VNi3Al2 (space group P4/mmm) by r2SCAN meta-GGA => mean atoms-in-molecules (AIM) charge on V 0.99 e, mean atoms-in-molecules (AIM) charge on Ni -1.58 e, mean atoms-in-molecules (AIM) charge on Al 1.88 e